Task: estimate the r²SCAN+rVV10 result for Y₂OTe₂ in Ibam, #72.
Answer: mean Bader basin volume (Y) 15.2 Å³, mean Bader basin volume (O) 14.0 Å³ and mean Bader basin volume (Te) 39.8 Å³

Task: estimate the r²SCAN+rVV10 result for CsCaBi in P4/nmm.
Answer: distance to the next valence band 0.00 eV

Task: estimate the HSE06+SOC result for In5SnSb3Te in P1.
Answer: mean electron effective mass 0.02 m_e

Task: estimate the r²SCAN+U result for AgCuFeF6 in C2/c.
Answer: electron mass (along [101]) 15 m_e